DFT results

B-tantalum(V) oxide, point defect P_i; hybrid DFT (HSE06) (remark: this charge state isn't settled); shortest P–O separation, defect charge +5 1.54 Å; shortest P–O separation, defect charge +3 1.53 Å; shortest P–O separation, defect charge -1 1.86 Å; shortest P–O separation, defect charge -3 2.41 Å
hexagonal germanium oxide, point defect P_i; DD-RSH-CAM (remark: this charge state isn't settled); shortest P–O separation, defect charge +5 1.49 Å; shortest P–O separation, defect charge +4 1.51 Å; shortest P–O separation, defect charge +1 1.52 Å; shortest P–O separation, defect charge -1 1.54 Å
indium gallium zinc oxide (ZnInGaO4) (R3m, rhombohedral), point defect P_In; hybrid DFT (HSE06); shortest P–O separation, defect charge +2 1.77 Å; displacement of P from the lattice site in charge state +2 0.01 Å
cubic SrTiO3 (Pm-3m), P on Sr's site; DFT (r2SCAN); shortest P–O separation, defect charge +3 1.50 Å; displacement of P from the lattice site in charge state +3 1.08 Å; shortest P–O separation, defect charge +1 1.66 Å; displacement of P from the lattice site in charge state +1 1.00 Å
PZT 50/50 (Pb2ZrTiO6) (R3m, rhombohedral), point defect P_Ti; DFT (r2SCAN); shortest P–O separation, defect charge +1 1.70 Å; displacement of P from the lattice site in charge state +1 0.11 Å; shortest P–O separation, defect charge -1 1.55 Å; displacement of P from the lattice site in charge state -1 1.42 Å
alpha-quartz silicon dioxide (P3221, trigonal), point defect P_i; DD-RSH-CAM (remark: this charge state isn't settled); shortest P–O separation, defect charge +3 1.50 Å; shortest P–O separation, defect charge +2 1.55 Å; shortest P–O separation, defect charge +1 1.56 Å; shortest P–O separation, defect charge 0 1.62 Å; shortest P–O separation, defect charge -1 1.62 Å; shortest P–Si separation, defect charge -3 2.29 Å
hexagonal lanthanum(III) oxide (P-3m1, trigonal), point defect P_La; DD-RSH-CAM; shortest P–O separation, defect charge +2 1.53 Å; displacement of P from the lattice site in charge state +2 0.86 Å; shortest P–O separation, defect charge 0 1.62 Å; displacement of P from the lattice site in charge state 0 0.13 Å
ferroelectric LiTaO3 (R3c), P on Li's site; DFT (r2SCAN); shortest P–O separation, defect charge +4 1.71 Å; displacement of P from the lattice site in charge state +4 0.30 Å; shortest P–O separation, defect charge +2 1.61 Å; displacement of P from the lattice site in charge state +2 1.25 Å
bromellite (beryllia), point defect P_O; DD-RSH-CAM; shortest P–O separation, defect charge +1 1.85 Å; displacement of P from the lattice site in charge state +1 0.30 Å; shortest P–Be separation, defect charge 0 1.95 Å; displacement of P from the lattice site in charge state 0 0.07 Å; shortest P–Be separation, defect charge -1 1.92 Å; displacement of P from the lattice site in charge state -1 0.00 Å
rutile titania (P42/mnm, tetragonal), point defect P_O; DFT (r2SCAN) (remark: this charge state isn't settled); shortest P–O separation, defect charge +7 1.51 Å; displacement of P from the lattice site in charge state +7 2.64 Å; shortest P–O separation, defect charge +5 1.57 Å; displacement of P from the lattice site in charge state +5 1.58 Å; shortest P–Ti separation, defect charge -1 2.32 Å; displacement of P from the lattice site in charge state -1 0.64 Å
zirconium oxide (ZrO2) (P42/nmc, tetragonal), point defect P_i; DD-RSH-CAM (remark: this charge state isn't settled); shortest P–O separation, defect charge +5 1.53 Å; shortest P–O separation, defect charge +3 1.55 Å; shortest P–O separation, defect charge -1 1.71 Å; shortest P–Zr separation, defect charge -3 2.45 Å
tetragonal lead titanium oxide, point defect P_Pb; hybrid DFT (HSE06); shortest P–O separation, defect charge +3 1.45 Å; displacement of P from the lattice site in charge state +3 1.02 Å; shortest P–O separation, defect charge +1 1.64 Å; displacement of P from the lattice site in charge state +1 0.88 Å; shortest P–O separation, defect charge 0 1.64 Å; displacement of P from the lattice site in charge state 0 0.88 Å
monoclinic hafnium dioxide, point defect P_Hf; DFT (r2SCAN); shortest P–O separation, defect charge +1 1.54 Å; displacement of P from the lattice site in charge state +1 0.66 Å; shortest P–O separation, defect charge -1 1.63 Å; displacement of P from the lattice site in charge state -1 0.60 Å
Si2ON2 (Cmc21), interstitial P; DFT (r2SCAN); shortest P–O separation, defect charge +3 1.73 Å; shortest P–O separation, defect charge +2 1.81 Å; shortest P–N separation, defect charge +1 1.95 Å; shortest P–O separation, defect charge 0 1.53 Å; shortest P–O separation, defect charge -1 1.58 Å; shortest P–Si separation, defect charge -3 2.28 Å
YAG (Y3Al5O12) (Ia-3d), P on Y's site; hybrid DFT (HSE06); shortest P–O separation, defect charge +2 1.53 Å; displacement of P from the lattice site in charge state +2 1.09 Å; shortest P–O separation, defect charge 0 1.67 Å; displacement of P from the lattice site in charge state 0 0.82 Å
HZO (HfZrO4) (Cmmm, orthorhombic), point defect P_O, Wyckoff site 4g with 1 Hf and 2 Zr neighbors at an average distance of 2.10 Å; DD-RSH-CAM; shortest P–O separation, defect charge +5 1.55 Å; displacement of P from the lattice site in charge state +5 1.78 Å; shortest P–O separation, defect charge +3 1.63 Å; displacement of P from the lattice site in charge state +3 1.68 Å; shortest P–Hf separation, defect charge -1 2.43 Å; displacement of P from the lattice site in charge state -1 0.77 Å
wurtzite zinc(II) oxide, point defect P_i; hybrid DFT (HSE06) (remark: the guest may have taken a host atom's site); shortest P–O separation, defect charge +5 1.55 Å; shortest P–O separation, defect charge +4 1.55 Å
B-Nb2O5 (C2/c), P on Nb's site; hybrid DFT (HSE06); shortest P–O separation, defect charge +4 1.52 Å; displacement of P from the lattice site in charge state +4 0.87 Å; shortest P–O separation, defect charge +2 1.51 Å; displacement of P from the lattice site in charge state +2 0.60 Å; shortest P–O separation, defect charge 0 1.52 Å; displacement of P from the lattice site in charge state 0 0.50 Å
tetragonal barium titanium oxide, point defect P_Ti; DFT (r2SCAN) (remark: the perfect host is probably unstable at 0 K); shortest P–O separation, defect charge +1 1.54 Å; displacement of P from the lattice site in charge state +1 0.52 Å
cubic dysprosium(III) oxide, point defect P_O; hybrid DFT (HSE06); shortest P–O separation, defect charge +5 1.59 Å; displacement of P from the lattice site in charge state +5 2.37 Å; shortest P–O separation, defect charge +1 1.75 Å; displacement of P from the lattice site in charge state +1 1.46 Å; shortest P–Dy separation, defect charge -1 2.49 Å; displacement of P from the lattice site in charge state -1 0.62 Å
rhombohedral yttrium oxyfluoride (R-3m, rhombohedral), point defect P_F; hybrid DFT (HSE06); shortest P–O separation, defect charge +6 1.53 Å; displacement of P from the lattice site in charge state +6 1.76 Å; shortest P–O separation, defect charge +4 1.60 Å; displacement of P from the lattice site in charge state +4 0.49 Å; shortest P–O separation, defect charge +2 1.68 Å; displacement of P from the lattice site in charge state +2 0.44 Å
tungstic oxide (WO3) (P21/c, monoclinic), point defect P_O, 4e position, CN = 2 (W), average neighbour distance 1.97 Å; hybrid DFT (HSE06) (remark: this charge state isn't settled); shortest P–O separation, defect charge +3 1.66 Å; displacement of P from the lattice site in charge state +3 1.60 Å; shortest P–O separation, defect charge +2 1.65 Å; displacement of P from the lattice site in charge state +2 1.62 Å
monoclinic gallia, point defect P_i; DD-RSH-CAM (remark: this charge state isn't settled); shortest P–O separation, defect charge +5 1.52 Å; shortest P–O separation, defect charge +3 1.53 Å; shortest P–O separation, defect charge -1 1.56 Å
ferroelectric LN (R3c, rhombohedral), point defect P_Nb; DFT (r2SCAN); shortest P–O separation, defect charge +4 1.52 Å; displacement of P from the lattice site in charge state +4 0.67 Å; shortest P–O separation, defect charge +2 1.52 Å; displacement of P from the lattice site in charge state +2 0.68 Å; shortest P–O separation, defect charge 0 1.53 Å; displacement of P from the lattice site in charge state 0 0.49 Å